DFT results

crystal & space group & system & theory & remark & result \\
\hline
ZrO2, tetragonal, S.G. P42/nmc, cation sites 6.25% Sc and 6.25% Nb & - & relaxed lattice parameters and positions (zero stress), one Zr28Sc2Nb2O64 SQS, no configurational averaging & DFT-PBEsol & the same calculation in r2SCAN+rVV10 missed its lab check & energy difference from the polar Pca2_1 phase, E − E(Pca2_1) 27.9 meV per formula unit \\
Ti2PbC & P63/mmc & - & DFT-r2SCAN & not checked against measurements & squared Drude plasma frequency (ħω_p)² along a 26.6 eV²; squared Drude plasma frequency (ħω_p)² along c 7.16 eV² \\
Al(111) slab, initially bare, with Br surface coverage of 3.6 atoms per square nanometre & - & reaction 1/2 Br2(g) → Br(surface), periodic surface cell, 0.83 nm² in area & r2SCAN+rVV10 & this method missed its lab check & coverage-averaged reaction energy, 0 → this coverage -1.85 eV; mean ΔE_rxn from 1.2 nm⁻² up to this coverage -1.83 eV \\
pseudomorphic Ti on Pd(110) & - & - & r2SCAN+rVV10 & this method missed its lab check on wetting; the slab's magnetism may be an artefact; a stack has a lower form in a 2×2 cell & energy per atom to add ML 2, referenced to strain-free bulk metal 0.42 eV \\
beta-Si3N4 & P63/m & As on N's site, on the N site with 3 Si neighbours at a mean 1.74 Å, net spin 1 μB at charge -1 and 0 μB at charge -2, in a metastable form at charge -1 & HISS + one-dimensional multiphonon theory with HSE06 coupling & one charge is never the lowest (negative U); depends on where the coupling is taken; such values missed their lab check badly, and real capture can be far faster & electron-capture cross section of the -1 charge state at 300 K, direct multiphonon process 6.3e-20 cm² \\
isolated slab with 5 metal-atom layers built from bulk P21/c Hf0.5Zr0.5O2 in the (-111) orientation & - & alternating Hf and Zr planes, +3% biaxial strain, clean surfaces & r2SCAN+rVV10 & not checked against measurements & average bond length of 2-fold coordinated surface O 1.99 Å; Bader partial charge averaged over surface oxygen atoms bridging 2 cations -1.21 e; average bond length of 3-fold coordinated surface O 2.19 Å; Bader partial charge averaged over surface oxygen atoms bridging 3 cations -1.34 e; average bond length of 4-fold coordinated surface O 2.23 Å; Bader partial charge averaged over surface oxygen atoms bridging 4 cations -1.36 e \\
clean Cu(111) surface & - & reaction HfCp(NMe2)3 → Hf(C5H5)(NMe2)2* + NMe2* (HfCp(NMe2)3 = (cyclopentadienyl)tris(dimethylamido)hafnium), 0.88 nm² of surface per supercell & RPBE//r2SCAN+rVV10 & not checked against measurements & energy of the adsorbed products relative to the separated reactants 1.97 eV \\
reaction [Cd(H2O)7]²⁺ + SO4²⁻ ⇌ [Cd(SO4)(H2O)5] + 2 H2O in aqueous solution & - & ligand, in any protonation state: sulfate & PBE0-D3(BJ)/SMD//B3LYP-D4 with no outer waters & the same calculation in ωB97M-V/SMD missed its lab check; the method's mean absolute error on like measurements is 8.8 log units & common logarithm of the equilibrium binding constant at 25 °C 12.1 \\
[WOF4(OH)]- (solvent: water) & - & S = 0 state in an octahedral environment & ωB97M-V/SMD//B3LYP-D4 with no outer waters & - & IAO charge on W 2.29 e; average IAO charge per F ligand -0.58 e; net charge of the coordinated OH group in the intrinsic atomic orbital basis -0.34 e; q_IAO(O_oxo) -0.64 e; charge of the most positive hydrogen atom in the intrinsic atomic orbital basis 0.424 e \\
clean (10-10) surface of AlN & - & surface N atom (bonded to 3 Al, and to Ti of the adsorbate; level with the adsorbate-free surface's top heavy atom; one of 2 alike) beside intact adsorbed TiCl4, surface coverage 1.08 nm⁻² & r2SCAN ΔSCF on r2SCAN+rVV10 geometries & its lab check passed, but had no case like this; partly dissociated, with a bond stretched by over 18% & N 1s binding energy (referenced to the vacuum level of the adsorbate-free surface, calibrated to one measured line) 401.49 eV; N 1s binding energy shift relative to the substrate peak 0.39 eV; N 1s BE shift from the substrate line (initial-state part only) 0.77 eV; final-state relaxation term in BE(N 1s) − BE(substrate N 1s) -0.38 eV \\
HF-induced Si–H bond breaking in the SiGe model cluster SiH2(GeH3)–H in water & - & plus 3 explicit H2O, etchant conc. 1 M, proceeding associatively & LC-ωPBE-D3(BJ)/SMD//B3LYP-D4 & this method missed its lab check & complexation free energy at 25 °C (reactant complex minus separated reactants) 26.3 kJ/mol; free energy of the adduct intermediate relative to the isolated reactants at 25 °C 81.1 kJ/mol; relative Gibbs energy of TS2 (Si-H cleavage and H transfer, 25 °C, separated reactants = 0) 83.6 kJ/mol; Gibbs energy ΔG of the post-reactive complex relative to the reactants at infinite separation (25 °C) -31.2 kJ/mol \\
the product complex of the gas-phase abstraction Pt(CH3)2(cod) + OH → Pt(cyclo[CH2CH2CHCHCH2CHCHCH])(CH3)2 + H2O & - & doublet; cod: 1,5-cyclooctadiene & ωB97M-V//ωB97X-D3(BJ) & not checked against measurements & H_rel (298 K, separated reactants as zero) -136.9 kJ/mol \\